atomic O adsorbed on Ir(111), with a quarter layer of O in fcc hollows (2×2), coverage of 0.98 nm⁻²
functional: r2SCAN+rVV10
d_min(O_ads-Ir_surf): 2.01 Å